Task: estimate the r2SCAN+rVV10 result for a (111) superlattice of perovskite SrTiO3 and SrZrO3 (2 and 2 cation planes in turn, stress-free) (remark: not checked against measurements).
Answer: energy measured from the phase-separated perovskites 0.5 SrTiO3 + 0.5 SrZrO3 93.2 meV per formula unit

Q: What does RPBE//rev-vdW-DF2 give for the reaction Ir(acac)3* + H* → Ir(acac)2* + Hacac* on Si-terminated IrSi(011) (axes b < a < c) (Hacac: acetylacetone (enol), acac: acetylacetonate) (remark: only an estimate, as no saddle converged)?
A: The energy barrier measured from the isolated adsorbed reactants is 1.94 eV.

Q: What does r2SCAN on r2SCAN+rVV10 geometries give for a C atom (in C2H6GaO3; bonded to 2 H, O and Ga) of the adsorbed product of the step O-GaMe2* + O3 → O-GaMe(CH2-OOOH)* (earlier: GaMe3 binds at O-H and loses Me as CH4) on OH-terminated α-cristobalite SiO2(101) bearing 4.9 single Si–OH groups per square nanometer (θ = 0.61 nm⁻²) (remark: the product may have lower forms)?
A: The Bader effective charge of carbon in the ground state is 0.07 e, the final-state Bader charge of C, including the core-hole charge is -0.69 e and the Bader electron gain ΔN of the adsorbate in response to core ionization (overestimates the transferred charge) is 0.12.

Task: estimate the LAK on r2SCAN geometries result for an O atom (bonded to 3 In; 3.18 Å from the defect) at interstitial H (charge -1; as a hydroxyl; nearest metals Zn at 2.5 Å, In at 2.7 Å, In at 2.7 Å, Zn at 3.1 Å and In at 3.3 Å) in InGaZnO4 in a low-density amorphous state at 5.24 g/cm³ (remark: such values missed their lab check; a learned potential made the glass; it may ionize in a larger cell; metals trap two of the electrons, and in HSE06 such forms are almost never as stable as charge +1; includes a lasting rearrangement of the glass).
Answer: ¹⁷O QCC (C_Q) 4.74 MHz

Task: estimate the r2SCAN+rVV10 result for non-polar orthorhombic (Pbcn) HfO2 with Cd on 6.25% of the cation sites and compensating vacancies on 3.12% of the O sites (stress-free, one quasi-random Hf30Cd2O62 cell).
Answer: average QTAIM atomic charge of Cd 1.33 e, average QTAIM atomic charge of Hf 2.73 e and average QTAIM atomic charge of O -1.36 e

Task: estimate the r2SCAN with a full core hole result for an O atom (neighbours Ga at 1.91 Å (which has 5 O), Ga at 1.93 Å (5 O), In at 2.13 Å (5 O); 3.03 Å from the defect) at an O vacancy (charge 0; the missing O was bonded to 1 In and 2 Ga; nearest metals Ga at 2.0 Å, In at 2.0 Å, Ga at 2.7 Å, Ga at 3.2 Å and In at 3.5 Å) in amorphous In-Ga mixed oxide with a molar In-to-Ga ratio of 3:1 (1 eV broadening, energies calibrated against the measured ZnO peak) (remark: such values missed their lab check; a learned potential made the glass).
Answer: leading-edge position of the O K-edge XAS at σ_abs = 0.25 Mb 531.90 eV, centre of gravity of the oxygen K-edge X-ray absorption spectrum over 528–548 eV 538.95 eV, energy of the 1st of 3 peaks in the oxygen K-edge X-ray absorption spectrum 533.9 eV, O K-edge photoabsorption peak location (no. 2 of 3) 541.0 eV and energy position of peak 3 of 3 in the O K-edge absorption spectrum 546.3 eV

Task: estimate the HSE06 result for P on As's site in CuAu-ordered GaAlAs2 (P-4m2) (an ordered alloy, with the pure elements as reservoirs) (remark: not checked against measurements).
Answer: defect formation energy E^f for a mid-gap Fermi level -0.15 eV, stable charge state q at midgap E_F 0.00 e and E_form at the VBM (q = 0) -0.15 eV

Q: What does rev-vdW-DF2 give for NH2* on Ru(0001) at an acac precoverage of 2.5 nm⁻² (1.59 nm² cell, acac: acetylacetonate)?
A: The net Bader charge of the adsorbate is -0.35 e, the work-function difference between the surface with and without the adsorbate is -0.32 eV and the ω_max of the adsorbate (harmonic) is 3361 cm⁻¹.

Q: What does r2SCAN+rVV10 give for a single Ni adatom on free-standing monolayer h-BN with one B monovacancy under 6% biaxial tensile strain (as adsorbed) (remark: this method missed its lab check)?
A: The out-of-plane distance from the centre plane of the sheet is 0.45 Å.

Task: estimate the r2SCAN on r2SCAN+rVV10 geometries result for a Mo atom (in F5Mo; bonded to 5 F, and to Co of the surface) of the adsorbed product of the step MoF6 → MoF5* + F* on bare Co(0001) (coverage 1.19 per nm²) (remark: the product may have lower forms).
Answer: Bader effective charge of molybdenum in the ground state 2.10 e, final-state Bader charge of Mo, including the core-hole charge 1.80 e, Mo local magnetic moment (spin part, ground state) -1.73 μ_B, spin magnetic moment localised on the molybdenum site with the core-level vacancy present -2.04 μ_B and Bader electron gain ΔN of the adsorbate in response to core ionization (overestimates the transferred charge) 1.12

Task: estimate the harmonic transition-state theory on rev-vdW-DF2 result for the reaction Ru(acac)3* → Ru(acac)2* + acac* on Al-terminated RuAl(100) precovered with 1.2 acac per nm² (1.61 nm² cell, acac: acetylacetonate) (remark: this method missed its lab check on clean surfaces' barriers; the path may rise further; any barrier to entering the layer is left out; only an estimate, as no saddle converged; may be too fast, as any rise to the separated fragments isn't counted).
Answer: log10 of the reactive sticking coefficient at 300 °C, neglecting site blocking by the layer 0.0

Q: What does ωB97M-V//ωB97X-D3(BJ) give for the gas-phase protolysis Pt(CH3)3Cp + CH3OH → Pt(CH3O)(CH3)2Cp + CH4?
A: The ratio of the Eckart tunneling-corrected to the uncorrected rate constant for the highest TS at 100 °C is 3.8, the ratio of the Eckart tunneling-corrected to the uncorrected rate constant for the highest TS at 200 °C is 2.1, the ratio of the Eckart tunneling-corrected to the uncorrected rate constant for the highest TS at 300 °C is 1.6 and the ratio of the Eckart tunneling-corrected to the uncorrected rate constant for the highest TS at 400 °C is 1.4.

Q: What does r2SCAN give for an O atom (bonded to 3 Ga; 2.86 Å from the defect) at an O vacancy (charge 0; the missing O was bonded to 3 Ga; nearest metals Ga at 1.5 Å, Ga at 1.7 Å, Ga at 2.2 Å, Ga at 3.3 Å and Ga at 3.5 Å) in non-crystalline Ga2O3 (remark: not checked against measurements; a learned potential made the glass; with the core hole its sign may differ)?
A: The initial-state ΔBE(O 1s) vs. the O mean in the defect-free film is -0.03 eV and the initial-state O 1s core-level binding energy shift relative to the same atom in the defect-free structure is -0.06 eV.

Task: estimate the ωB97X-D3(BJ) result for gaseous MoEtCl3⁻ (quartet, anion of: trichloro(ethyl)molybdenum).
Answer: net Hirshfeld charge on the Mo atom 0.44 e, Hirshfeld charge on the ethyl group -0.28 e, least positive Hirshfeld partial charge among the chlorine atoms -0.41 e, most positive Cl net atomic charge by Hirshfeld partitioning -0.35 e, Hirshfeld spin population ρ_spin(Mo) 2.55 and ethyl ligand spin population from Hirshfeld analysis 0.07

Task: estimate the DD-PBE0 on HSE06 geometries result for a substitutional Mn impurity at the Hf site in monoclinic hafnium(IV) oxide (charge -2, spin 5/2, about C1 symmetry, nucleus: Mn with 7 O at 2.09 to 2.44 Å, part of the defect and with the most spin) (remark: transition-metal guests' couplings missed their lab check; the orbital term is left out, and may be large).
Answer: isotropic part of the manganese-55 hyperfine interaction -165 MHz and axial hyperfine constant b(⁵⁵Mn) (A∥ = A_iso + 2b) -0.77 MHz

Q: What does transition-state theory on r2SCAN+rVV10 give for the reaction NH3(g) → NH2* + H* (dissociative adsorption) at two neighbouring rebonded atoms at a step's foot (bare Si and bare Si) on bare Si(001)-(2×1) surface with rebonded SB steps (4.73 nm² supercell) (remark: this method missed its lab check on barriers; its electronic state is in doubt; other bonds change too; the steps were kept buckled, though a level form with spins is lower in some methods)?
A: The log10 of the rate constant in s⁻¹ from the adsorbed state at 400 °C is 8.9, the log10 of the rate constant in s⁻¹ from the adsorbed state at 600 °C is 9.7, the log10 of the rate constant in s⁻¹ from the adsorbed state at 800 °C is 10.2 and the log10 of the rate constant in s⁻¹ from the adsorbed state at 1000 °C is 10.5.

Q: What does r2SCAN with spin–orbit coupling give for L12 HfRh3 (at the r2SCAN equilibrium geometry)?
A: The v_F (Fermi-surface average) is 5.59 ×10⁵ m/s.

Task: estimate the r2SCAN result for Ge-doped antipolar o-Hf0.5Zr0.5O2 (Pbca) with Ge on 3.12% of cation sites and 1.56% of O sites vacant without charge compensation (fully relaxed, single Zr16Hf15GeO63 SQS) (remark: not checked against measurements).
Answer: relative energy with respect to the ferroelectric Pca2_1 phase -4.7 meV per formula unit

Task: estimate the RPBE ΔSCF on r2SCAN+rVV10 geometries result for a surface Mo atom (bonded to 10 Mo, and to S of the adsorbate; 0.1 Å above the adsorbate-free surface's top heavy atom; one of 2 alike) beside intact adsorbed H2S on clean Mo(110) surface (θ = 0.89 nm⁻²) (remark: at best metastable, as a reacted form is lower).
Answer: Mo 3d5/2 BE (vs. E_F, one-point calibration to experiment) 227.71 eV and binding energy offset of the molybdenum 3d5/2 photoemission peak from the substrate's own peak -0.19 eV

Q: What does r2SCAN+rVV10//rev-vdW-DF2 give for SiHOCH(CH3)2* dissociation to CH3CH(CH3)O* + SiH* on Si-terminated TiSi2 (C54) (111) (remark: the same calculation in rev-vdW-DF2 missed its lab check)?
A: The energy barrier for the surface reaction from the adsorbed initial state is 0.72 eV.

Task: estimate the r2SCAN+rVV10 result for a loss peak (mostly the O-H stretch of OH bonded to two Al; the higher in wavenumber of 2 such) in the infrared difference spectrum (after less before, reacting groups only, field normal to the surface, 20 cm-1 line width) of the step O-H* + HfCl4 → O-HfCl3* + HCl on hydroxylated α-Al2O3(0001) slab bearing 15.3 bridging OH per square nanometer of surface (1.4 nm² surface cell) (remark: such values missed their lab check in r2SCAN+rVV10; the product may have lower forms).
Answer: harmonic vibrational frequency 3865 cm⁻¹

Task: estimate the HSE06-D3(BJ)//r2SCAN+rVV10 result for a neutral Ga atom on In's site in clean InN (10-10) (1.61 nm² supercell) (remark: r2SCAN+rVV10 missed its lab check).
Answer: energy change on moving the atom from the sixth layer to the top layer -0.27 eV, segregation energy from the 6th to the 2nd atomic layer, negative if favorable -0.23 eV, E_seg(6→3), negative = favourable -0.01 eV and E_seg(6→4), negative = favourable -0.03 eV

Q: What does transition-state theory with Eckart tunneling on PBE0-D3(BJ)//ωB97X-D3(BJ) give for the gas-phase proton-transfer reaction NbCl5 + HI → NbCl4I + HCl (remark: the same calculation in ωB97M-V missed its lab check on rates)?
A: The log10(k_∞/cm³ molecule⁻¹ s⁻¹) at 100 °C is -15.7, the log10(k_∞/cm³ molecule⁻¹ s⁻¹) at 200 °C is -15.1, the log10(k_∞/cm³ molecule⁻¹ s⁻¹) at 300 °C is -14.7 and the log10(k_∞/cm³ molecule⁻¹ s⁻¹) at 400 °C is -14.4.

Task: estimate the TASK result for strained Al0.25Ga0.75N/GaN(0001) heterojunction with pseudomorphic Al0.25Ga0.75N (interface 2: Al0.25Ga0.75N/GaN(000-1), N-face GaN) (remark: the alloy is an ordered stand-in; not checked against measurements).
Answer: conduction band offset (CBM of Al0.25Ga0.75N less that of GaN) 0.35 eV